Within HSE06, Te on O's site in monoclinic HfO2 (P21/c) (charge +1, spin 1/2, on the O site with 3 Hf at a mean 2.08 Å, about C1 symmetry, nucleus: O with 3 Hf at 2.04 to 2.29 Å, 2.63 Å from the atom with the most spin) (remark: this charge is never the stable one) is found to have a ¹⁷O principal hyperfine coupling constant (smallest in magnitude) of -7.41 MHz, an intermediate-magnitude principal value of the ¹⁷O hyperfine tensor of -7.70 MHz, a largest-magnitude principal value of the ¹⁷O hyperfine tensor of -57.2 MHz and a core correction A1c to the ¹⁷O Fermi-contact hyperfine coupling of 14.0 MHz.
Within binary-encounter-Bethe (BEB) theory on G0W0 levels//ωB97X-D3(BJ), gaseous GaH3(NCMe) (name: (acetonitrile)trihydridogallium) (remark: not checked against measurements) is found to have an electron-impact total ionization cross section (TICS) at 70 eV of 10.9 Å², an electron-impact total ionization cross section (TICS) at 100 eV of 10.6 Å², an electron-impact total ionization cross section (TICS) at 200 eV of 8.62 Å², an electron-impact total ionization cross section (TICS) at 500 eV of 5.30 Å² and an electron-impact total ionization cross section (TICS) at 1000 eV of 3.32 Å².
An ordered monolayer of the phosphonic acid C8H19O3P (R-PO(OH)2 → RPO3H* + ½ H2, R = octyl) on bare Cu(110) (3.72 molecules per nm², 1 per cell) was studied in BEEF-vdW on rev-vdW-DF2 geometries (remark: this kind of calculation missed its lab check; such changes were mostly too negative; a thicker slab binds a little more weakly), where its ΔWF upon coating equals -0.53 eV.
The V_N–C complex in TiN (#225) (C at a site neighboring 6 Ti) was studied in r²SCAN (remark: rough, from a coarse k-mesh), where its defect relaxation volume equals 1.7 Å^3.
a free-standing (110) film of 6 cation layers cut from rutile (P42/mnm) SnO2 (2×1 cell, bare, doped with 1 Ge for Sn per 43 Å² cell, dopants in the outermost cation layer) was studied in PBEsol on r2SCAN+rVV10 geometries (remark: the same calculation in r2SCAN+rVV10 missed its lab check), where its ΔE_seg(Ge) relative to the middle of the film, < 0 if favorable equals -0.132 eV per Ge.
Within HSE06 at r2SCAN's lattice, the O-H pair (O_C–H_i) in 3C-SiC (#216) (3C polytype, charge +1, C2v symmetry, local vibrational mode: the 2nd highest of 3) is found to have a vibrational wavenumber in the harmonic approximation using a cell with 90 sites and a single k point of 1214 1/cm.
Within B3LYP-D4/C-PCM with no outer waters, aqueous [Ge(C7H5O3)(OH)3(H2O)] (trigonal bipyramidal, singlet, ligand bound by 1 carboxyl O, protonated at phenolic O; ligand, in any protonation state: salicylate) is found to have a Ge–O(carboxyl) distance of 1.898 Å, a shortest germanium–hydroxide bond length of 1.775 Å, a longest Ge–O(hydroxide) bond length of 1.781 Å and a bond length R(Ge–OH₂) of 2.170 Å.
A Ga atom (bonded to 5 O; 3.31 Å from the defect) at an O vacancy (charge +2; the missing O was bonded to 3 Ga; nearest metals Ga at 2.2 Å, Ga at 2.6 Å, Ga at 2.6 Å, Ga at 3.1 Å and Ga at 3.2 Å) in amorphous ternary oxide containing indium and gallium in a mole ratio of 1 to 2 was studied in HSE06 on r2SCAN geometries (remark: such values missed their lab check; a learned potential made the glass; includes a lasting rearrangement of the glass), where its NQCC C_Q for Ga-71 equals 14.1 MHz.
a Ga vacancy near the interface of HfO2 on GaN(0001) (0.9 Å into the GaN from interface 1, the Ga face, (0001), of GaN against HfO2, at a site bonded to 3 N + 1 O) was studied in HSE06 (remark: one site in one model; this method missed its lab check), where its isotropic 14N hyperfine splitting constant of the atom bearing the most spin density, in the 0 charge state equals 46.3 MHz.
A Sb-for-Si substitution (SbSi) in Si2N2O (#36) (overall spin moment 1 μB when the defect charge is -2, 0 μB when it is -3, metastable arrangement when it is -2) was studied in HISS + one-dimensional multiphonon theory with HSE06 coupling (remark: one charge is never the lowest (negative U); the same atoms are lower as another defect; the repulsion is overstated; such values missed their lab check badly, and real capture can be far faster), where its direct MPE electron capture cross section at 300 K (initial charge -2) equals 6.5e-21 cm².
A substitutional Sr impurity (SrC) in cubic diamond (C) (defect conc. 1E20/cm3, q = +1, 3 unpaired e⁻, excl. free-carrier scattering) was studied in r2SCAN + T-matrix and Boltzmann transport (remark: this method missed its lab check on dopants that give free carriers; leaves out scattering by the defect's spin or reorientation), where its mean phonon-defect scattering rate τ⁻¹ at a frequency of 4 THz equals 340 ns⁻¹, its mean phonon-defect scattering rate τ⁻¹ at a frequency of 6 THz equals 280 ns⁻¹, its mean phonon-defect scattering rate τ⁻¹ at a frequency of 8 THz equals 52 ns⁻¹, its mean phonon-defect scattering rate τ⁻¹ at a frequency of 12 THz equals 85 ns⁻¹, its mean phonon-defect scattering rate τ⁻¹ at a frequency of 16 THz equals 170 ns⁻¹ and its mean phonon-defect scattering rate τ⁻¹ at a frequency of 24 THz equals 150 ns⁻¹.
Within r2SCAN-D4//ωB97X-D3(BJ), the prereactive complex in the gas-phase abstraction reaction of MoI4 with SiCl3 forming MoI3 and SiCl3I (quartet state) (remark: not checked against measurements) is found to have a H − H(separated reactants) at 298 K of -44.3 kJ/mol.
Within ωB97M-V//r2SCAN+rVV10, the reaction Hf* + F* + Ga(NMe2)3(g) → Hf(NMe2)* + GaF(NMe2)2(g) at a top Hf atom (originally bonded to 6 F) on HfF4 surface with (-111) orientation (in-plane supercell area: 1.78 nm2) (remark: not checked against measurements) is found to have a ΔE_uptake of the ligand of 0.04 eV.
Within DD-PBE0, interstitial hydrogen in amorphous indium–gallium–tin–zinc oxide, In:Ga:Sn:Zn = 2:1:1:2 (remark: a learned potential made the glass; not checked against measurements; some of its traps are shallow in r2SCAN, and may ionise in a larger cell) is found to have a standard deviation σ across sites of the energy of H bound as O–H beside two trapped electrons with respect to hydridic H, both at charge -1 of 0.43 eV.
Within rev-vdW-DF2, the elementary step MoBr4(ads) + Si(ads) → MoBr3(ads) + SiBr(ads) on Si-terminated hexagonal MoSi2(10-11) (remark: a much lower path may exist; further bonds break past the saddle) is found to have a Mo-Br separation at the saddle point for the dissociating bond of 2.77 Å, a transition-state Br–Si distance for the bond being formed of 2.71 Å, an absolute value of the transition-state imaginary frequency, frozen slab of 40 1/cm, a q_ads(TS), net Bader charge of -0.86 e and a zero-point energy contribution to the forward activation barrier of -0.02 eV.
outward diffusion of O at the Si/Ti-terminated C54-TiSi2(131) surface (axes a < b < c, the most weakly bound atom of an adsorbed layer of 5.4 O atoms/nm² (4 per cell), with the others left on the surface, from its most stable site 2.15 to 4.3 Å deep to that up to 2.15 Å deep) was studied in r2SCAN+rVV10 on rescaled rev-vdW-DF2 geometries (remark: not checked against measurements), where its overall energy barrier without zero-point correction equals 0.06 eV.
Within r2SCAN+rVV10, a parallel bilayer of GaSe-type AlSe on GaSe midway between AbbA BccB and AbbA CaaC stacking (stacking notation starts at the bottom, capitals mark anions, common in-plane lattice imposed on the layers) (remark: not checked against measurements) is found to have a ΔE vs. AbbA BccB stacking of 12.77 meV per unit cell, a vertical distance between the nearest atomic planes of adjacent layers of 3.456 Å and an electrostatic potential of the top vacuum region relative to the bottom one of 29.2 mV.
A Ti-for-B substitution (TiB) in zinc blende BAs (net charge -1, 2 unpaired e⁻, Ti relaxes off-site to a V-Ti_i-like complex, 1E20 defects/cc, no scattering by free electrons or holes) was studied in PBEsol (partly with r2SCAN force constants) + T-matrix and Boltzmann transport (remark: the same calculation in r2SCAN missed its lab check on dopants that give free carriers; leaves out scattering by the defect's spin or reorientation; from a small supercell, whose images affect the defect strongly; sensitive to a small gap between the defect's levels), where its mean phonon-defect scattering rate τ⁻¹ at a frequency of 1.5 THz equals 1.2 ns⁻¹, its mean phonon-defect scattering rate τ⁻¹ at a frequency of 2 THz equals 5.8 ns⁻¹, its mean phonon-defect scattering rate τ⁻¹ at a frequency of 3 THz equals 190 ns⁻¹, its mean phonon-defect scattering rate τ⁻¹ at a frequency of 4 THz equals 120 ns⁻¹, its mean phonon-defect scattering rate τ⁻¹ at a frequency of 6 THz equals 160 ns⁻¹ and its mean phonon-defect scattering rate τ⁻¹ at a frequency of 8 THz equals 100 ns⁻¹.
Er on Zr's site in monoclinic ZrO2 (P21/c) was studied in HSE06 (remark: the host's gap may be too narrow; not checked against measurements; 4f levels left out), where its trap level Et − Ev (2+/1+) equals 0.45 eV, its trap depth Ec − Et (2+/1+) equals 4.84 eV, its trap level Et − Ev (1+/1-) equals 0.90 eV and its trap depth Ec − Et (1+/1-) equals 4.38 eV.
diffusion of the pair of substitutional Sb and a vacancy on Si sites along the (112)[1-10] symmetric tilt grain boundary in C11b WSi2 was studied in r²SCAN (remark: not checked against measurements), where its E_seg relative to the same defect in bulk WSi2 (negative = bound) equals -3.17 eV.
Within HSE06-D3(BJ)//r2SCAN+rVV10, the etch step *GaCl2 + *N + HF(g) + HF(g) → *GaCl2-F + *N-H + HF(g), where F is shared with Ga and Ga (HF splitting its H-F bond over GaCl2 and N, with a second HF as the proton's relay) on GaN(0001) at θ(Cl) = 0.75 ML with respect to top-layer Ga (in-plane supercell area: 1.05 nm2) (remark: not checked against measurements; a higher saddle may lie on the way; other bonds change too; the polar slab has an unscreened field; the product isn't quite the equation's; the saddle covers only a later part of the step; the saddle covers only part of the step) is found to have a reverse activation barrier relative to an intermediate of 0.77 eV.
An Os-for-In substitution (OsIn) in bixbyite In2O3 (charge +1, spin 1, on the In site with 6 O at a mean 2.18 Å, about Ci symmetry, nucleus: O with 1 Os at 2.05 Å and 3 In at 2.19 to 2.26 Å, 2.05 Å from the atom with the most spin, mean of 2 alike) was studied in HSE06, where its ¹⁷O principal hyperfine coupling constant (smallest in magnitude) equals 1.75 MHz, its intermediate-magnitude principal value of the ¹⁷O hyperfine tensor equals 4.04 MHz, its largest-magnitude principal value of the ¹⁷O hyperfine tensor equals -4.77 MHz and its core correction A1c to the ¹⁷O Fermi-contact hyperfine coupling equals 1.00 MHz.
HCOOH(a) → HCOO(a) + H(a) on the Mo(110) surface with a preadsorbed iodine density of 5.3 atoms/nm² (periodic surface cell of 1.12 square nanometres) was studied in harmonic transition-state theory on RPBE//rev-vdW-DF2 (remark: the layer rearranges into a higher form than its reference, and a lower one may exist; any barrier to entering the layer is left out), where its base-10 logarithm of the reaction probability per incident gas molecule at 300 °C, if not blocked by the layer equals -9.4.
Be migration by the interstitial mechanism in Ta (P42/mnm) was studied in r²SCAN (remark: this method missed its lab check), where its highest saddle-point energy relative to the substitutional solute equals 1.90 eV.